{"compound": "Ba2ZnO3", "space_group": "C2/c", "system": "Na substituting for Ba (site 2 of 2), 1 in 8", "method": "r2SCAN-L", "remark": "doubtful: it includes the strain energy of another functional's geometry", "substitution energy E_sub [eV]": 3.87}
{"compound": "AuCu4Zn4", "space_group": "I4/mmm", "method": "v2-sregTM", "computed electronic band gap [eV]": 0.00}
{"compound": "W3MoS7Te", "space_group": "P3m1", "system": "Se on the Te site, 1 in 4", "method": "PET-MAD-S 1.6+D3(BJ) (machine-learned potential)", "substitution energy E_sub [eV]": -1.22}
{"compound": "CsRbAuP", "space_group": "P2_1/m", "system": "neutral P vacancy, 32-atom cell", "method": "DFT-r2SCAN", "remark": "doubtful: the moment doesn't fit the electron count, so bands are partly filled on this k-mesh", "net magnetic moment of the simulation cell (spin only) [μB]": 0.750, "largest atomic spin magnetic moment [μB]": 0.035}
{"compound": "CaMg2Rh", "space_group": "Pnma", "method": "DFT-r2SCAN", "density of states within about 0.4 eV of the Fermi energy [states/eV per atom]": 0.462}
{"compound": "In4P2AsSb", "space_group": "I-4", "system": "Ge substituting for As, 1 in 5", "method": "PET-OMat-S (machine-learned potential)", "substitution energy E_sub [eV]": 0.99}
{"compound": "Heusler YAg2In (110)", "system": "9.7 Å film", "method": "r2SCAN+rVV10", "surface energy per unit area [J m-2]": 1.35}
{"compound": "Sr2CaAg2Al7", "space_group": "C2/m", "system": "Zn substituting for Al (6-fold site), 1 in 21", "method": "r2SCAN+SOC", "remark": "doubtful: it includes the strain energy of another functional's geometry", "substitution energy E_sub [eV]": 0.19}